- a free-standing (111) film of 5 cation layers cut from polar orthorhombic (Pca21) HfO2, polar axis c, with 1 H2O taken up on each face and 1 × (H⁺ taken off on the positive face and H⁺ added on the negative face) per 45 Å² cell: r2SCAN+rVV10 (remark: not checked against measurements) surface stress along the cell's 7.11 Å edge (positive if tensile) 4.60 N/m, surface stress perpendicular to the cell's 7.11 Å edge (positive if tensile) 2.65 N/m, magnitude of the shear surface stress along the cell's 7.11 Å edge 0.06 N/m